First-principles data

LAK on r2SCAN geometries gives an O atom (bonded to 4 Zn; 3.06 Å from the defect) at interstitial H (charge +1; as a hydroxyl; nearest metals Zn at 2.4 Å, Zn at 2.6 Å, Zn at 2.6 Å, Zn at 2.6 Å and Zn at 2.7 Å) in amorphous gallium zinc oxide with an atomic Ga:Zn ratio of 1:5 (remark: such values missed their lab check; a learned potential made the glass) a nuclear quadrupole coupling constant C_Q of ¹⁷O of -1.09 MHz.
HSE06 on r2SCAN geometries predicts that an O atom (bonded to 2 In and 1 Ga; to 2 In, 1 Ga and 1 Zn without the defect; 3.16 Å from the defect) at an O vacancy holding one H (charge +1; as H on metal; the missing O was bonded to 1 In, 1 Ga and 2 Zn; nearest metals Zn at 1.7 Å, Zn at 1.8 Å, Ga at 2.1 Å, In at 3.0 Å and Zn at 3.2 Å) in amorphous InGaZnO4 (cooled at 3 K/ps) (remark: such values missed their lab check; a learned potential made the glass; includes a lasting rearrangement of the glass) has a nuclear quadrupole coupling constant C_Q of ¹⁷O of 4.93 MHz.